BiAsTe in Pnma by r2SCAN+D3(BJ) → calculated energy band gap 0.3 eV
V-Cr compound V$_3$Cr$_5$ in P4/mmm, +2% biaxial strain parallel to (110), zero out-of-plane strain by SevenNet-0 (machine-learned potential) → E$_{strain}$ 12.84 meV atom⁻¹, average in-plane normal stress (+ tensile, − compressive) 7.664 GPa
Ru-Co-Ag compound Ru$_2$Co$_3$Ag$_3$ in Pmm2 by PBEsol → V/N 14 Å³ per atom
ScAgSe2 in P-3m1 by mBEEF → direction-averaged hole mass m$_h$ (harmonic mean) 0.331 m_0
BaAg2Pd in Cmcm, +0.8% biaxial strain in the (100) plane by PET-MAD-S 1.6 (machine-learned potential) → V/N 25 Å³ per atom
Co$_5$CuP (cobalt copper phosphide) in P4/mmm by r²SCAN → near-Fermi-level density of states (DOS, window half-width ≈ 0.2 eV) 0.879 states/eV per atom, DOS spin polarization near E$_F$ -63.67 %, largest on-site spin moment 1.983 μ_B
Ti$_2$Fe$_2$Rh$_2$GaAl in P$\bar{4}$m2 by r²SCAN → V/N 13 Å³ per atom
CdHfO$_3$ (cadmium hafnium oxide) in R$\bar{3}$, pressure: 6 GPa by GW (G0W0 from PBE) → calculated energy band gap 4.5 eV
Ag$_2$VPO$_6$ in C2/m, biaxial ε$_∥$ = +2%, (100) plane by HSE06 → longest V bond length in the first coordination shell 1.674 Å, (100) out-of-plane strain -1.199 %
In$_7$GaP$_2$As$_6$ in Pmm2, +2% biaxial strain parallel to (001), zero out-of-plane strain by r²SCAN → E$_{strain}$ 8.699 meV atom⁻¹, average in-plane normal stress (+ tensile, − compressive) 2.507 GPa
ZrMoS4 in C2/m by r2SCAN+D3(BJ) → V/N 20 Å³ per atom
RbBrI6 in R-3m by r²SCAN → threshold energy for strong absorption (10 per micrometer) 1.762 eV, 589 nm reflectivity 21.27 %, refractive index n (λ = 193 nm) 1.730, optical extinction coefficient at a wavelength of 193 nm 0.455
Ni$_4$SnSi$_3$ (nickel tin silicide) in Cmm2 by r²SCAN → formation enthalpy -0.2 eV atom⁻¹
WTiO$_4$ (tungsten titanium oxide) in I4$_1$md by LDA (remark: doubtful: it includes the strain energy of another functional's geometry) → formation enthalpy -2.8 eV atom⁻¹
V-Co-Ga compound VCo$_4$Ga$_3$ in Cmcm, pressure: 10 GPa by PBEsol → cell parameter a 5.548 Å, unit-cell edge length b 11.29 Å, unit-cell parameter c 5.617 Å, theoretical density 9.364 g/cm^3, mean nearest-neighbor separation 2.410 Å, shortest V–neighbor distance in the first coordination shell 2.404 Å
HgMgSe$_2$ (mercury magnesium selenide) in R3m by vdW-DF → V/N 30 Å³ per atom
Ni4ZnGaN2 in P-6m2 by PET-OMat-S (machine-learned potential) → softest optical mode frequency at q = 0 (negative if unstable) 69.50 1/cm
Cr-Ni compound CrNi$_4$ in I4/m by PBEsol → V/N 10 Å³ per atom
CsKGe$_2$Sb$_2$ in P3m1 by PBEsol → Voigt–Reuss–Hill shear modulus 16.66 GPa, Young's modulus E in the Hill approximation 41.65 GPa, c$_{11}$ 52.65 GPa, c$_{12}$ 19.15 GPa, c$_{13}$ 15.48 GPa
CaH$_2$Te$_2$ in P$\bar{3}$m1 by rVV10 (remark: without LO-TO splitting) → highest Γ-point phonon frequency 2005 1/cm
GaAs$_5$ (gallium arsenide) in Cc by r2SCAN-L (remark: doubtful: it includes the strain energy of another functional's geometry) → formation enthalpy 0.0 eV atom⁻¹
Ti10Mn8FeCu in I4/mmm by MACE-MPA-0 (machine-learned potential) → softest optical mode frequency at q = 0 (negative if unstable) 61.21 1/cm
SrMn$_3$O$_4$ (strontium manganese oxide) in P4/mmm, in the SrCu$_3$O$_4$ lattice by PBEsol → near-Fermi-level density of states (DOS, window half-width ≈ 0.2 eV) 0.434 states/eV per atom, largest on-site spin moment 3.214 μ_B
SbTeO in I4/mmm by optB86b-vdW → near-Fermi-level density of states (DOS, window half-width ≈ 0.2 eV) 0.206 states/eV per atom